Calculated properties

Formula; Symmetry; System; experiment; Functional; Remark; Result
gaseous IrMeF3; -; name: trifluoro(methyl)iridium; -; B2GP-PLYP-D3(BJ)//ωB97X-D3(BJ); "not checked against measurements; a ground state's spin is unsure"; "adiabatic IE 9.47 eV; vertical electron affinity 3.22 eV; adiabatic EA 3.77 eV"
the gas-phase reaction GeCl2 → GeCl + Cl; -; -; -; a collision-limit estimate on r²SCAN-D4//PBE0-D3(BJ); not checked against measurements; "log10 of an upper bound on the high-pressure rate constant in s⁻¹ at 200 °C -28.3; log10 of an upper bound on the high-pressure rate constant in s⁻¹ at 300 °C -20.6; log10 of an upper bound on the high-pressure rate constant in s⁻¹ at 400 °C -15.2"
YCo2Si2; No. 139; (100) single crystal, transport along [010], fully diffuse surface scattering (p = 0); -; r²SCAN + a Boltzmann size-effect model; "not checked against measurements; its bulk resistivity comes from a calculation that missed its lab check"; "film resistivity ρ at t = 5 nm, T = 295 K 33.7 μΩ-cm; film resistivity ρ at t = 10 nm, T = 295 K 25.5 μΩ-cm; film resistivity ρ at t = 20 nm, T = 295 K 20.9 μΩ-cm"
PdSn; Pnma; r2SCAN structure, axes b < a < c; -; HSE06 + Boltzmann transport with a constant relaxation time; "the same calculation in r2SCAN missed its lab check on Hall coefficients for a constant mean free path; a component's sign depends on the scattering that is assumed"; "295 K ordinary Hall coeff. (low field, B along a, − for electrons, + for holes) -0.316 ×10⁻¹⁰ m³/C; ordinary Hall effect (OHE) coefficient in a weak b-axis magnetic field at 295 K (negative for electrons) -3.75 ×10⁻¹⁰ m³/C; low-field ordinary Hall coefficient R_H at 295 K for B ∥ c -0.108 ×10⁻¹⁰ m³/C; ordinary Hall coefficient R_0 in the weak-field limit at 295 K, averaged over directions (negative for electron-like carriers) -1.39 ×10⁻¹⁰ m³/C"
pentavanadium trisilicide (V5Si3); No. 140; -; formation enthalpy -115 kcal/mol (tetragonal, 298 K); rev-vdW-DF2; -; formation energy per atom -0.6 eV/atom
beta-gallium sesquioxide; -; point defect O_i, charge 0, at a 3-fold site of O, C1 symmetry, local vibrational mode: the only one, mainly a stretch of O-O; -; HSE06 at r²SCAN's lattice; its lab check passed, but had no case like this; harmonic vibrational frequency 1101 cm⁻¹
otherwise hydrogen-covered (000-1) face of 4H-SiC with bilayer steps; -; "reaction SiH2(g) → SiH2* (addition to dangling bonds; one Si atom bonds to the bare site) at a bare Si atom at a step's edge, adjacent Si-H group, surface supercell of 2.62 nm²"; -; HSE06-D3(BJ)//r²SCAN+rVV10; "not checked against measurements; a structure isn't fully relaxed"; energy change on going from the separated reactants to the product -2.92 eV
gas-phase reaction Si(CH3)3(NHSi(CH3)3) + SiH(OSiH3)3 → Si(CH3)3(Si(OSiH3)3) + Si(CH3)3(NH2); -; "second reactant: a molecular model of a hydride; surface modeled: silica"; -; ωB97M-V//ωB97X-D3(BJ); not checked against measurements; activation enthalpy ΔH‡ at 298 K for the singlet pathway from isolated reactants 215.5 kJ mol⁻¹
hydroxylated α-cristobalite SiO2(101) (single silanols, 4.9 OH/nm²); -; "C atom (in C4H11NSi; bonded to 2 H, N and C; one of 2 alike) of the adsorbed product of the step O-SiH2(NEt2)* + H → O-SiH(NEt2)* + H2 (earlier: SiH2(NEt2)2 binds at O-H and loses NEt2 as HNEt2), adsorption density 0.61 nm⁻²"; -; r²SCAN on r²SCAN+rVV10 geometries; the product may have lower forms; "Bader effective charge of carbon in the ground state 0.29 e; Bader charge on C in the core-hole state, including the charge of the hole -0.76 e; change in adsorbate Bader electron population from the ground state to the core-hole state (overestimates electron transfer) 0.08; highest minus lowest initial-state C 1s core-level shift (CLS) among like atoms 0.34 eV"
rocksalt magnesium monoxide; -; point defect Fe_i, defect conc. 1E20/cm3, q = +1, 3 unpaired e⁻, excl. free-carrier scattering; -; HSE06 (partly with r²SCAN force constants) + T-matrix and Boltzmann transport; "the same calculation in r2SCAN missed its lab check on dopants that give free carriers; the defect's scattering is probably a little low; leaves out scattering by the defect's spin or reorientation; rough, as an atom is too loosely held to be harmonic"; "phonon heat conductivity at a temperature of 200 K 40.3 W/m·K; phonon heat conductivity at a temperature of 400 K 25.9 W/m·K; phonon heat conductivity at a temperature of 600 K 18.4 W/m·K"
silicon-doped wurtzite AlN (6.25% of the cation sites) with 2.08% compensating cation vacancies; -; (0001) film, +2% biaxial strain, one Al44Si3N48 SQS, single-domain; -; r²SCAN+rVV10; this method missed its lab check; effective piezoelectric coefficient d33,f of a clamped film along the film normal 6.05 pm/V
reaction Mo((CH3)3CN)(N(CH3)2)* → Mo((CH3)3CN)* + N(CH3)2* on Mo(110); -; -; -; harmonic transition-state theory on optB88-vdW//rev-vdW-DF2; "the same calculation in rev-vdW-DF2 missed its lab check on barriers; a bond is so stretched that an adsorbate may be little more than its pieces; a ligand is bound by another atom than usual"; log10 k_b (s⁻¹ per site, unit coverages) at 300 °C 6.1